compound	space group	case	theory	remark	result	experiment
B4NAs3	#160	-	PBE	-	density 4.848 g/cm³; mean distance to the nearest neighbour 1.897 Å; lattice constant a 3.256 Å; lattice constant c 31.55 Å; mean distance from the B site to its first shell of neighbours 1.977 Å	-
alpha-W2C	#164	-	PBEsol	-	energy of formation -0.01 eV/atom	formation enthalpy = -26.4 kJ/mol (298 K)
Cd2PbGeO6	R3	-	LAK	doubtful: it includes the strain energy of another functional's geometry	energy of formation -1.40 eV/atom	-
Ti2NbN3	I4/mmm	+1.5% biaxial strain in the (001) plane	r2SCAN	-	lattice constant a 3.093 Å; lattice constant c 12.80 Å; density 6.253 g/cm³; mean distance to the nearest neighbour 2.104 Å; shortest distance from Nb to its first shell of neighbours 2.171 Å; longest distance from Nb to its first shell of neighbours 2.187 Å	-
HfZrTi2Se8	#25	-	MACE-MPA-0 (machine-learned potential)	-	volume 21.9 Å³/atom	-
HfNBr	-	ultrathin sheet	HSE06@PBE	-	calculated smallest direct gap 3.319 eV	-
BaCaZr2O6	P4/mmm	-	PBE	-	volume 14.6 Å³/atom	-
AlIn2GaAs4	P-42m	+0.8% uniaxial strain along [001]	r2SCAN	-	lowest optical phonon at the zone centre (negative if imaginary) 56.67 cm⁻¹	-
Sn3SiO8	#47	biaxially strained by -2% in the (010) plane	rigid-ion Morse (force field)	-	volume 10.8 Å³/atom	-
Rb	#229	under uniaxial strain of +3% in the [001] direction, other dimensions fixed	PBEsol	-	mean distance to the nearest neighbour 4.851 Å; shortest distance from Rb to its first shell of neighbours 4.851 Å; longest distance from Rb to its first shell of neighbours 4.851 Å	-
Ti6GaBSb	P-6	at 8 GPa	SevenNet-0 (machine-learned potential)	-	volume 15.2 Å³/atom	-
TiVSiGe	Pmm2	-	PBE	-	lattice constant a 3.238 Å; lattice constant b 7.872 Å; lattice constant c 4.642 Å; density 5.600 g/cm³; mean distance to the nearest neighbour 2.574 Å; shortest distance from Ge to its first shell of neighbours 2.564 Å	-
SiCO4	#20	-	PBE	-	volume 10.6 Å³/atom	-
Na4AuTl3	#115	-	PBEsol	doubtful: it relaxed to a cell whose proportions differ from the given one's by over 8%; without LO-TO splitting	top optical phonon 203 cm-1	-
Pb2RuTiO6	#87	-	SevenNet-0 (machine-learned potential)	-	energy of formation -1.65 eV/atom	-
NbW3S8	#187	biaxially strained by -1.2% in the (0001) plane	GFN1-xTB (tight binding)	-	energy relative to the unstrained cell 3.216 meV/atom; mean in-plane stress, positive in tension -2.680 GPa	-
GeSiO4	#216	-	PBE	doubtful	hole mass (harmonic mean over directions) 1.689 m_e	-
Ba5Mn2BiO10	#139	-	PBE+U	-	largest spin moment on one atom 3.690 μB	-
ZrSSe	-	ultrathin sheet	HSE06	doubtful	electron affinity 4.87 eV	-
CdZnF4	Cmmm	-2% uniaxial strain along [100]	PBEsol	-	lattice constant a 6.827 Å; lattice constant b 6.997 Å; lattice constant c 3.352 Å; density 5.265 g/cm³; mean distance to the nearest neighbour 2.053 Å; shortest distance from F to its first shell of neighbours 1.967 Å	-
Na5NiSO2	#123	biaxially strained by -2% in the (100) plane	PBE	-	density of states within about 0.2 eV of the Fermi level 0.611 states/eV per atom; spin polarisation near the Fermi level -100 %; largest spin moment on one atom 0.749 μB	-
PbMnCl6	#51	in the PbTiCl6 lattice	rVV10	doubtful	density of states within about 0.4 eV of the Fermi level 0.585 states/eV per atom; spin polarisation near the Fermi level 51.55 %	-
BaSrSnTiO6	#47	ε_[001] = +1%, uniaxial	rigid-ion Morse (force field)	-	energy relative to the unstrained cell 0.989 meV/atom; uniaxial stress, positive in tension 2.414 GPa	-
TiN	-	+3.6% (001) biaxial strain, out-of-plane dimension fixed	GFN1-xTB (tight binding)	-	energy relative to the unstrained cell 39.55 meV/atom; mean in-plane stress, positive in tension 15.79 GPa	-